Calculated properties

compound  symmetry  theory  remark  formation enthalpy [eV per atom]
Cd4SSeTe2  Pm  PW91  doubtful: it includes the strain energy of another functional's geometry  -0.54
Li2CdSrH6  P4/mmm  DFT-PBE  -  -0.06
InAl5N3P3  P3m1  PET-OMAD-S (machine-learned potential)  -  -0.53
Hf2Nb3N5  P-6m2, hexagonal  PET-OMat-S (machine-learned potential)  -  -1.27
LiAuAgAl  F-43m  PET-OMat-S (machine-learned potential)  -  -0.27
ordered Pb3ZnS1.5Se2.5  Pm, monoclinic  DFT-PBEsol  -  -0.52
HfZr4Se10  R-3m  DFT-r2SCAN  -  -1.22
PdNi  R-3m, rhombohedral  DFT-PBEsol  -  0.07